Computed values

Q: What does r2SCAN+D3(BJ)-ATM+SOC give for an antimony-on-tellurium substitution (site 5 of 7) in Mg<sub>2</sub>Hg<sub>3</sub>Zn<sub>2</sub>Te<sub>7</sub> [Cm] (14.3% Sb doping)?
A: The theoretical widest gap near the Fermi level is 0.327 eV and the theoretical gap between filled and empty levels is 0.000 eV.

Task: estimate the PBEsol result for Ag<sub>3</sub>Au<sub>3</sub>In<sub>2</sub> [C2] (remark: doubtful).
Answer: density of states within about 0.4 eV of the Fermi level 0.315 states/eV per atom

Q: What does MACE-MPA-0+D3(BJ) (machine-learned potential) give for a neutral As-on-Nb antisite in AsNbO4 [Pc] (24-atom cell, from the pure elements)?
A: The defect formation energy is 5.58 eV.

Q: What does r2SCAN give for a lithium-on-magnesium substitution in antiperovskite MgCo<sub>3</sub>C (1 of 8 replaced)?
A: The lattice constant a is 3.744 Å, the mean distance from the doped site to its 12 nearest neighbours is 2.609 Å and the change in volume per atom is -0.790 %.

Q: What does PBEsol give for an iodine-on-selenium substitution in La<sub>4</sub>PtSeS<sub>2</sub> [P2/m] (1 of 4 replaced)?
A: The density of states within about 0.4 eV of the Fermi level is 0.638 states/eV per atom.

Task: estimate the Stillinger-Weber (force field) result for Zn<sub>3</sub>Se<sub>2</sub>Te [I-4m2].
Answer: bulk modulus 74 GPa

Task: estimate the MS1 result for the (100) surface of SrRuIrGa2 [I-4m2] (8.5 Å film).
Answer: work function 3.82 eV

Task: estimate the PBEsol result for a hafnium-on-zinc substitution in LiNbO3-type zinc metatitanate (1 of 8 replaced).
Answer: net spin moment of the cell 2 μB and largest spin moment on one atom 0.275 μB